Be₃HgTe₄ (Pmn2₁) by r2SCAN+rVV10 => formation enthalpy -0.4 eV/atom
wurtz-stannite MgCu₂SiS₄ by HSE06 => formation enthalpy -0.9 eV/atom
AlSi₂P (R3m) by r2SCAN+rVV10 => formation enthalpy -0.3 eV/atom
arsenopyrite-type FeAsSe by r2SCAN => formation enthalpy -0.2 eV/atom